Relaxed structures from a DFT study of RhO(MeCp) adsorbed on Rh(100)

They can include metastable forms and reference structures, such as a clean host or a free molecule. Learned potentials proposed many of the starting structures, and made any amorphous part.

A slab (C6H7ORh81), relaxed in rev-vdW-DF2 with the first 48 atoms held:
95
Lattice="10.7803 0 0 0 10.7803 0 0 0 25" pbc="T T F"
Rh 0 0 6
Rh 2.695 0 6
Rh 5.39 0 6
Rh 8.085 0 6
Rh 0 2.695 6
Rh 2.695 2.695 6
Rh 5.39 2.695 6
Rh 8.085 2.695 6
Rh 0 5.39 6
Rh 2.695 5.39 6
Rh 5.39 5.39 6
Rh 8.085 5.39 6
Rh 0 8.085 6
Rh 2.695 8.085 6
Rh 5.39 8.085 6
Rh 8.085 8.085 6
Rh 1.347 1.347 7.906
Rh 4.043 1.347 7.906
Rh 6.738 1.347 7.906
Rh 9.433 1.347 7.906
Rh 1.347 4.043 7.906
Rh 4.043 4.043 7.906
Rh 6.738 4.043 7.906
Rh 9.433 4.043 7.906
Rh 1.347 6.738 7.906
Rh 4.043 6.738 7.906
Rh 6.738 6.738 7.906
Rh 9.433 6.738 7.906
Rh 1.347 9.433 7.906
Rh 4.043 9.433 7.906
Rh 6.738 9.433 7.906
Rh 9.433 9.433 7.906
Rh 0 0 9.811
Rh 2.695 0 9.811
Rh 5.39 0 9.811
Rh 8.085 0 9.811
Rh 0 2.695 9.811
Rh 2.695 2.695 9.811
Rh 5.39 2.695 9.811
Rh 8.085 2.695 9.811
Rh 0 5.39 9.811
Rh 2.695 5.39 9.811
Rh 5.39 5.39 9.811
Rh 8.085 5.39 9.811
Rh 0 8.085 9.811
Rh 2.695 8.085 9.811
Rh 5.39 8.085 9.811
Rh 8.085 8.085 9.811
Rh 1.335 1.347 11.745
Rh 6.738 1.354 11.721
Rh 1.352 4.032 11.742
Rh 4.031 4.039 11.729
Rh 6.738 4.039 11.725
Rh 9.419 4.037 11.734
Rh 1.347 6.738 11.725
Rh 4.034 6.74 11.72
Rh 6.741 6.736 11.713
Rh 9.431 6.734 11.723
Rh 1.359 9.441 11.739
Rh 4.034 9.441 11.735
Rh 6.736 9.434 11.724
Rh 9.433 9.426 11.722
Rh 4.043 1.349 11.754
Rh 9.414 1.345 11.755
Rh 10.746 2.717 13.539
Rh 2.688 5.398 13.549
Rh 5.391 5.416 13.537
Rh 8.084 5.406 13.55
Rh 5.398 8.06 13.542
Rh 8.088 8.078 13.544
Rh 10.75 10.753 13.537
Rh 5.421 2.781 13.551
Rh 10.775 5.396 13.551
Rh 2.69 8.077 13.55
Rh 10.774 8.076 13.552
Rh 5.434 10.704 13.563
Rh 8.043 10.765 13.623
Rh 8.034 2.724 13.712
Rh 2.655 2.761 13.706
Rh 2.657 10.715 13.707
O 2.444 1.347 15.096
Rh 4.389 1.365 15.35
C 8.383 1.587 15.627
C 7.657 0.314 15.705
H 9.46 1.648 15.802
C 7.475 2.679 15.889
H 8.153 10.2 16.102
C 6.308 0.636 16.243
H 8.932 4.246 16.232
H 7.241 4.817 16.173
C 6.194 2.06 16.344
C 7.897 3.991 16.499
H 5.82 10.701 16.912
H 5.637 2.577 17.136
H 7.831 3.933 17.602

A slab (C6H7ORh81), relaxed in rev-vdW-DF2 with the first 48 atoms held:
95
Lattice="10.7803 0 0 0 10.7803 0 0 0 25" pbc="T T F"
Rh 0 0 6
Rh 2.695 0 6
Rh 5.39 0 6
Rh 8.085 0 6
Rh 0 2.695 6
Rh 2.695 2.695 6
Rh 5.39 2.695 6
Rh 8.085 2.695 6
Rh 0 5.39 6
Rh 2.695 5.39 6
Rh 5.39 5.39 6
Rh 8.085 5.39 6
Rh 0 8.085 6
Rh 2.695 8.085 6
Rh 5.39 8.085 6
Rh 8.085 8.085 6
Rh 1.347 1.347 7.906
Rh 4.043 1.347 7.906
Rh 6.738 1.347 7.906
Rh 9.433 1.347 7.906
Rh 1.347 4.043 7.906
Rh 4.043 4.043 7.906
Rh 6.738 4.043 7.906
Rh 9.433 4.043 7.906
Rh 1.347 6.738 7.906
Rh 4.043 6.738 7.906
Rh 6.738 6.738 7.906
Rh 9.433 6.738 7.906
Rh 1.347 9.433 7.906
Rh 4.043 9.433 7.906
Rh 6.738 9.433 7.906
Rh 9.433 9.433 7.906
Rh 0 0 9.811
Rh 2.695 0 9.811
Rh 5.39 0 9.811
Rh 8.085 0 9.811
Rh 0 2.695 9.811
Rh 2.695 2.695 9.811
Rh 5.39 2.695 9.811
Rh 8.085 2.695 9.811
Rh 0 5.39 9.811
Rh 2.695 5.39 9.811
Rh 5.39 5.39 9.811
Rh 8.085 5.39 9.811
Rh 0 8.085 9.811
Rh 2.695 8.085 9.811
Rh 5.39 8.085 9.811
Rh 8.085 8.085 9.811
Rh 1.341 1.347 11.72
Rh 4.043 1.342 11.722
Rh 6.745 1.346 11.721
Rh 9.433 1.346 11.724
Rh 1.357 4.05 11.743
Rh 4.043 4.034 11.748
Rh 6.729 4.05 11.744
Rh 9.433 4.043 11.735
Rh 1.36 6.728 11.745
Rh 4.043 6.735 11.74
Rh 6.726 6.728 11.745
Rh 9.433 6.735 11.733
Rh 1.344 9.422 11.722
Rh 4.044 9.426 11.721
Rh 6.741 9.422 11.723
Rh 9.432 9.43 11.727
Rh 2.68 2.642 13.546
Rh 5.405 2.64 13.547
Rh 2.688 10.772 13.536
Rh 5.397 10.77 13.539
Rh 8.092 2.686 13.554
Rh 10.774 2.686 13.554
Rh 8.091 5.387 13.553
Rh 10.777 5.386 13.552
Rh 2.68 8.126 13.569
Rh 5.403 8.123 13.574
Rh 8.091 8.091 13.554
Rh 10.775 8.091 13.554
Rh -0.001 10.777 13.553
Rh 8.086 10.777 13.553
Rh 2.632 5.364 13.689
Rh 5.456 5.367 13.691
O 4.045 4.903 15.002
Rh 4.021 6.821 15.506
H 2.861 9.459 16.228
H 5.545 9.176 16.427
H 0.741 7.664 16.523
C 3.381 8.602 16.656
C 4.802 8.457 16.766
C 2.751 7.445 17.241
H 1.044 6.145 17.404
C 1.283 7.217 17.372
C 5.067 7.208 17.426
H 6.049 6.801 17.649
C 3.806 6.595 17.712
H 3.664 5.615 18.163
H 0.905 7.682 18.298

A slab (C6H7ORh81), relaxed in rev-vdW-DF2 with the first 48 atoms held:
95
Lattice="10.7803 0 0 0 10.7803 0 0 0 25" pbc="T T F"
Rh 0 0 6
Rh 2.695 0 6
Rh 5.39 0 6
Rh 8.085 0 6
Rh 0 2.695 6
Rh 2.695 2.695 6
Rh 5.39 2.695 6
Rh 8.085 2.695 6
Rh 0 5.39 6
Rh 2.695 5.39 6
Rh 5.39 5.39 6
Rh 8.085 5.39 6
Rh 0 8.085 6
Rh 2.695 8.085 6
Rh 5.39 8.085 6
Rh 8.085 8.085 6
Rh 1.347 1.347 7.906
Rh 4.043 1.347 7.906
Rh 6.738 1.347 7.906
Rh 9.433 1.347 7.906
Rh 1.347 4.043 7.906
Rh 4.043 4.043 7.906
Rh 6.738 4.043 7.906
Rh 9.433 4.043 7.906
Rh 1.347 6.738 7.906
Rh 4.043 6.738 7.906
Rh 6.738 6.738 7.906
Rh 9.433 6.738 7.906
Rh 1.347 9.433 7.906
Rh 4.043 9.433 7.906
Rh 6.738 9.433 7.906
Rh 9.433 9.433 7.906
Rh 0 0 9.811
Rh 2.695 0 9.811
Rh 5.39 0 9.811
Rh 8.085 0 9.811
Rh 0 2.695 9.811
Rh 2.695 2.695 9.811
Rh 5.39 2.695 9.811
Rh 8.085 2.695 9.811
Rh 0 5.39 9.811
Rh 2.695 5.39 9.811
Rh 5.39 5.39 9.811
Rh 8.085 5.39 9.811
Rh 0 8.085 9.811
Rh 2.695 8.085 9.811
Rh 5.39 8.085 9.811
Rh 8.085 8.085 9.811
Rh 4.048 1.337 11.716
Rh 6.752 1.344 11.726
Rh 1.322 1.356 11.745
Rh 1.325 4.044 11.737
Rh 4.043 4.042 11.706
Rh 6.732 4.042 11.713
Rh 1.322 6.731 11.745
Rh 4.048 6.748 11.717
Rh 6.753 6.741 11.726
Rh 1.345 9.434 11.722
Rh 4.042 9.434 11.714
Rh 6.741 9.433 11.716
Rh 9.439 9.433 11.727
Rh 9.428 1.367 11.758
Rh 9.458 4.042 11.771
Rh 9.43 6.717 11.761
Rh 2.716 2.71 13.549
Rh 5.359 2.672 13.523
Rh 2.716 5.38 13.548
Rh 5.36 5.414 13.523
Rh 2.706 8.1 13.54
Rh 5.386 8.097 13.547
Rh 8.078 8.1 13.546
Rh 2.702 10.768 13.543
Rh 5.384 10.768 13.547
Rh 8.079 10.764 13.547
Rh 8.017 2.616 13.638
Rh 8.02 5.467 13.639
Rh 0.001 8.106 13.56
Rh 0.004 10.764 13.561
Rh 0.115 2.624 13.791
Rh 0.119 5.472 13.797
O 7.394 4.039 14.921
Rh 9.374 4.043 15.268
C 2.483 3.327 15.536
C 2.48 4.811 15.549
C 1.096 2.881 15.797
C 1.105 5.273 15.857
H 3.317 2.789 16.011
H 3.322 5.341 16.02
H 1.483 7.39 16.121
H 0.933 1.906 16.263
C 0.343 4.066 16.276
C 0.918 6.574 16.598
H 10.642 6.875 16.646
H 10.688 4.051 17.298
H 1.291 6.466 17.635

A slab (C6H7ORh81), relaxed in rev-vdW-DF2 with the first 48 atoms held:
95
Lattice="10.7803 0 0 0 10.7803 0 0 0 25" pbc="T T F"
Rh 0 0 6
Rh 2.695 0 6
Rh 5.39 0 6
Rh 8.085 0 6
Rh 0 2.695 6
Rh 2.695 2.695 6
Rh 5.39 2.695 6
Rh 8.085 2.695 6
Rh 0 5.39 6
Rh 2.695 5.39 6
Rh 5.39 5.39 6
Rh 8.085 5.39 6
Rh 0 8.085 6
Rh 2.695 8.085 6
Rh 5.39 8.085 6
Rh 8.085 8.085 6
Rh 1.347 1.347 7.906
Rh 4.043 1.347 7.906
Rh 6.738 1.347 7.906
Rh 9.433 1.347 7.906
Rh 1.347 4.043 7.906
Rh 4.043 4.043 7.906
Rh 6.738 4.043 7.906
Rh 9.433 4.043 7.906
Rh 1.347 6.738 7.906
Rh 4.043 6.738 7.906
Rh 6.738 6.738 7.906
Rh 9.433 6.738 7.906
Rh 1.347 9.433 7.906
Rh 4.043 9.433 7.906
Rh 6.738 9.433 7.906
Rh 9.433 9.433 7.906
Rh 0 0 9.811
Rh 2.695 0 9.811
Rh 5.39 0 9.811
Rh 8.085 0 9.811
Rh 0 2.695 9.811
Rh 2.695 2.695 9.811
Rh 5.39 2.695 9.811
Rh 8.085 2.695 9.811
Rh 0 5.39 9.811
Rh 2.695 5.39 9.811
Rh 5.39 5.39 9.811
Rh 8.085 5.39 9.811
Rh 0 8.085 9.811
Rh 2.695 8.085 9.811
Rh 5.39 8.085 9.811
Rh 8.085 8.085 9.811
Rh 1.339 1.348 11.748
Rh 4.04 1.348 11.74
Rh 6.73 1.349 11.721
Rh 9.427 1.348 11.722
Rh 1.355 4.033 11.744
Rh 4.033 4.031 11.746
Rh 6.727 4.045 11.723
Rh 9.431 4.049 11.721
Rh 1.348 6.737 11.735
Rh 4.04 6.738 11.733
Rh 6.735 6.737 11.727
Rh 9.431 6.737 11.725
Rh 1.354 9.441 11.743
Rh 4.033 9.445 11.744
Rh 6.727 9.429 11.721
Rh 9.432 9.426 11.72
Rh 8.075 2.702 13.54
Rh 10.726 2.71 13.547
Rh 8.077 10.773 13.536
Rh 10.726 10.765 13.546
Rh 5.428 2.707 13.575
Rh 2.692 5.396 13.553
Rh 5.396 5.396 13.555
Rh 8.082 5.391 13.553
Rh 10.771 5.397 13.554
Rh 2.691 8.082 13.552
Rh 5.396 8.08 13.554
Rh 8.082 8.085 13.553
Rh 10.771 8.079 13.554
Rh 5.431 10.765 13.569
Rh 2.672 2.761 13.691
Rh 2.668 10.717 13.688
O 2.207 1.351 15.001
Rh 4.124 1.317 15.506
H 6.741 0.112 16.227
H 6.503 2.799 16.432
H 4.912 8.797 16.521
C 5.894 0.645 16.655
C 5.771 2.068 16.769
C 4.725 0.032 17.239
C 4.527 2.351 17.429
H 3.397 9.127 17.398
C 4.473 9.348 17.367
C 3.893 1.1 17.712
H 4.135 3.34 17.655
H 2.91 0.973 18.161
H 4.93 8.962 18.295

A slab (C6H7ORh81), relaxed in rev-vdW-DF2 with the first 48 atoms held:
95
Lattice="10.7803 0 0 0 10.7803 0 0 0 25" pbc="T T F"
Rh 0 0 6
Rh 2.695 0 6
Rh 5.39 0 6
Rh 8.085 0 6
Rh 0 2.695 6
Rh 2.695 2.695 6
Rh 5.39 2.695 6
Rh 8.085 2.695 6
Rh 0 5.39 6
Rh 2.695 5.39 6
Rh 5.39 5.39 6
Rh 8.085 5.39 6
Rh 0 8.085 6
Rh 2.695 8.085 6
Rh 5.39 8.085 6
Rh 8.085 8.085 6
Rh 1.347 1.347 7.906
Rh 4.043 1.347 7.906
Rh 6.738 1.347 7.906
Rh 9.433 1.347 7.906
Rh 1.347 4.043 7.906
Rh 4.043 4.043 7.906
Rh 6.738 4.043 7.906
Rh 9.433 4.043 7.906
Rh 1.347 6.738 7.906
Rh 4.043 6.738 7.906
Rh 6.738 6.738 7.906
Rh 9.433 6.738 7.906
Rh 1.347 9.433 7.906
Rh 4.043 9.433 7.906
Rh 6.738 9.433 7.906
Rh 9.433 9.433 7.906
Rh 0 0 9.811
Rh 2.695 0 9.811
Rh 5.39 0 9.811
Rh 8.085 0 9.811
Rh 0 2.695 9.811
Rh 2.695 2.695 9.811
Rh 5.39 2.695 9.811
Rh 8.085 2.695 9.811
Rh 0 5.39 9.811
Rh 2.695 5.39 9.811
Rh 5.39 5.39 9.811
Rh 8.085 5.39 9.811
Rh 0 8.085 9.811
Rh 2.695 8.085 9.811
Rh 5.39 8.085 9.811
Rh 8.085 8.085 9.811
Rh 4.043 1.342 11.713
Rh 1.344 1.363 11.726
Rh 6.741 1.362 11.726
Rh 9.432 1.351 11.716
Rh 9.432 4.049 11.727
Rh 1.355 6.712 11.745
Rh 4.041 6.715 11.737
Rh 6.729 6.712 11.745
Rh 9.431 6.735 11.722
Rh 1.337 9.438 11.716
Rh 4.043 9.434 11.706
Rh 6.748 9.438 11.716
Rh 9.431 9.432 11.714
Rh 1.368 4.04 11.761
Rh 6.718 4.038 11.758
Rh 4.043 4.068 11.772
Rh 8.101 2.689 13.547
Rh 10.765 2.688 13.546
Rh 2.705 8.106 13.548
Rh 5.375 8.107 13.549
Rh 8.097 8.092 13.543
Rh 10.766 8.096 13.54
Rh 2.672 10.75 13.523
Rh 5.413 10.749 13.523
Rh 8.097 10.774 13.547
Rh 10.768 10.776 13.547
Rh 2.618 2.63 13.639
Rh 5.469 2.628 13.638
Rh 8.101 5.394 13.561
Rh 10.759 5.391 13.559
Rh 2.612 5.509 13.797
Rh 5.462 5.506 13.791
O 4.044 2.005 14.922
Rh 4.042 3.985 15.268
C 4.757 7.875 15.537
C 3.274 7.872 15.55
C 5.204 6.489 15.798
C 2.813 6.496 15.858
H 2.743 8.714 16.021
H 5.295 8.71 16.009
H 0.693 6.864 16.119
C 4.02 5.734 16.275
H 6.18 6.326 16.264
C 1.513 6.306 16.6
H 1.219 5.249 16.656
H 4.035 5.297 17.296
H 1.62 6.687 17.634

A slab (C6H7ORh81), relaxed in rev-vdW-DF2 with the first 48 atoms held:
95
Lattice="10.7803 0 0 0 10.7803 0 0 0 25" pbc="T T F"
Rh 0 0 6
Rh 2.695 0 6
Rh 5.39 0 6
Rh 8.085 0 6
Rh 0 2.695 6
Rh 2.695 2.695 6
Rh 5.39 2.695 6
Rh 8.085 2.695 6
Rh 0 5.39 6
Rh 2.695 5.39 6
Rh 5.39 5.39 6
Rh 8.085 5.39 6
Rh 0 8.085 6
Rh 2.695 8.085 6
Rh 5.39 8.085 6
Rh 8.085 8.085 6
Rh 1.347 1.347 7.906
Rh 4.043 1.347 7.906
Rh 6.738 1.347 7.906
Rh 9.433 1.347 7.906
Rh 1.347 4.043 7.906
Rh 4.043 4.043 7.906
Rh 6.738 4.043 7.906
Rh 9.433 4.043 7.906
Rh 1.347 6.738 7.906
Rh 4.043 6.738 7.906
Rh 6.738 6.738 7.906
Rh 9.433 6.738 7.906
Rh 1.347 9.433 7.906
Rh 4.043 9.433 7.906
Rh 6.738 9.433 7.906
Rh 9.433 9.433 7.906
Rh 0 0 9.811
Rh 2.695 0 9.811
Rh 5.39 0 9.811
Rh 8.085 0 9.811
Rh 0 2.695 9.811
Rh 2.695 2.695 9.811
Rh 5.39 2.695 9.811
Rh 8.085 2.695 9.811
Rh 0 5.39 9.811
Rh 2.695 5.39 9.811
Rh 5.39 5.39 9.811
Rh 8.085 5.39 9.811
Rh 0 8.085 9.811
Rh 2.695 8.085 9.811
Rh 5.39 8.085 9.811
Rh 8.085 8.085 9.811
Rh 1.358 1.347 11.719
Rh 4.061 1.329 11.744
Rh 6.735 1.343 11.742
Rh 9.43 1.358 11.726
Rh 1.344 4.047 11.741
Rh 4.044 4.034 11.72
Rh 6.748 4.046 11.729
Rh 4.031 6.742 11.727
Rh 6.725 6.745 11.721
Rh 9.443 6.727 11.746
Rh 1.345 9.423 11.728
Rh 4.044 9.434 11.742
Rh 6.727 9.444 11.718
Rh 9.43 9.443 11.718
Rh 9.442 4.056 11.761
Rh 1.335 6.729 11.763
Rh 0.015 0.006 13.541
Rh 0.009 2.647 13.55
Rh 5.386 5.377 13.54
Rh 2.679 0.002 13.554
Rh 2.705 2.683 13.552
Rh 5.387 2.714 13.552
Rh 8.087 2.706 13.551
Rh 2.743 5.382 13.551
Rh 8.036 5.381 13.592
Rh 0.01 8.137 13.59
Rh 2.68 8.089 13.553
Rh 5.388 8.074 13.598
Rh 8.05 8.123 13.585
Rh 8.093 10.778 13.593
Rh 5.38 0.02 13.697
Rh 0.054 5.335 13.666
Rh 9.348 6.837 15.396
O 10.637 5.52 15.54
C 7.53 8.655 15.542
C 6.066 8.38 15.591
C 7.694 10.141 15.586
C 5.384 9.669 15.688
C 6.351 10.738 15.724
H 6.785 2.05 16.077
H 5.684 7.494 16.107
H 4.373 9.764 16.085
H 8.539 10.573 16.135
H 8.157 8.088 16.317
H 5.09 1.586 16.401
C 6.135 1.248 16.467
H 6.384 1.107 17.535
